DFT results

surface step H2* + O* → OH* + H* over Al/Ru-terminated RuAl(110)
functional: r2SCAN+rVV10//rev-vdW-DF2
remark: not checked against measurements; the slab's lower magnetic state isn't used
reaction energy relative to isolated adsorbed species, without coadsorbate interactions: 0.14 eV

decomposition of surface-bound CH2CH to surface-bound CH2C and hydrogen adatom on Ir(100)
functional: optB88-vdW//rev-vdW-DF2
remark: not checked against measurements
reaction energy relative to isolated adsorbed species, without coadsorbate interactions: -0.20 eV

the reaction H2O2* → 2 OH* on Rh(111) precovered with 3.0 CH2CHCH2 per nm², 1.01 nm² cell
functional: r2SCAN+rVV10//rev-vdW-DF2
remark: not checked against measurements; the slab's lower magnetic state isn't used
reaction energy relative to isolated adsorbed species, without coadsorbate interactions: -3.07 eV

elementary step MoCl4(ads) + SiI3(ads) → MoCl3(ads) + SiClI3(ads) on Si-terminated hexagonal MoSi2(10-11)
functional: RPBE//rev-vdW-DF2
remark: this method puts whole depositions too far uphill; the surface itself rearranges; an adsorbate has partly split
reaction energy relative to isolated adsorbed species, without coadsorbate interactions: -0.23 eV

the reaction Al(N(CH3)2)2Cl* → Al(N(CH3)2)Cl* + N(CH3)2* on Al-terminated Ni2Al3(10-11)
functional: r2SCAN+rVV10//rev-vdW-DF2
remark: this method puts whole depositions too far uphill
reaction energy relative to isolated adsorbed species, without coadsorbate interactions: 0.20 eV

the reaction CH2C* → CHC* + H* on Al/Cu-terminated η2-CuAl(001) (axes b < c < a)
functional: optB88-vdW//rev-vdW-DF2
remark: not checked against measurements
reaction energy relative to isolated adsorbed species, without coadsorbate interactions: 0.50 eV

elementary step *SiHC(CH3)(NCH3)2 → *SiC(CH3)(NCH3)2 + *H on the Ni/Si-terminated (010) facet of NiSi in the cell setting with b < a < c
functional: r2SCAN+rVV10//rev-vdW-DF2
remark: not checked against measurements; the surface itself rearranges; a pose that displaces a surface atom is lower
reaction energy relative to isolated adsorbed species, without coadsorbate interactions: -0.15 eV

reaction Al(dmap)I* → AlI* + dmap* on Al-terminated NiAl(100), dmap: 1-dimethylamino-2-propoxide
functional: rev-vdW-DF2
remark: this method puts whole depositions too far uphill
reaction energy relative to isolated adsorbed species, without coadsorbate interactions: -0.21 eV